{"compound": "strontium manganese hafnium sulfide (Sr₂MnHfS₅)", "space_group": "No. 36", "method": "r2SCAN meta-GGA", "largest sphere-integrated spin magnetisation [μB]": 4.03, "stabilization energy of the best altermagnetic state over the best competing magnetic state [meV per magnetic atom]": -59}
{"compound": "intermetallic Y₁₁Cu₄Zn₉", "space_group": "No. 65", "method": "r2SCAN meta-GGA", "D(EF) [per eV per atom]": 0.69}
{"compound": "intermetallic TiV₂Co", "space_group": "No. 71", "method": "r²SCAN + SOC", "magnetization due to electron spin [T]": 0.13}
{"compound": "C₈H₄O₆U", "space_group": "No. 15", "method": "HSE06 hybrid DFT", "calculated energy gap [eV]": 3.5}